DFT results

compound; symmetry; theory; small-sphere absorption in water over the 400–700 nm range [μm²/μm³]; small-sphere absorption in water over the 700–1350 nm range [μm²/μm³]
Sc2Ta3C4; C2/m; r²SCAN; 16; 6.4
CrCoPt2; I4/mmm; r²SCAN; 13; 3.1